Rh3Sn2 (space group P-3m1) by r2SCAN → formation energy per atom -0.34 eV/atom
Ba3RuO7 (space group P4/mbm) by r2SCAN → formation energy per atom -2.01 eV/atom